gaseous Hf(OMe)4⁻, doublet, anion of: tetramethoxohafnium; ωB97X-D3(BJ) (remark: the ion is at best metastable); ZPVE: 4.450 eV
gaseous Ga(tBu)⁺, doublet, cation of: (tert-butyl)gallium; ωB97X-D3(BJ); ZPVE: 3.244 eV
gaseous CH2Br⁻, singlet, anion of: bromomethyl radical; ωB97X-D3(BJ); ZPVE: 0.606 eV
gaseous CoMe(CO)4⁺, doublet, cation of: tetracarbonyl(methyl)cobalt; ωB97X-D3(BJ); ZPVE: 1.891 eV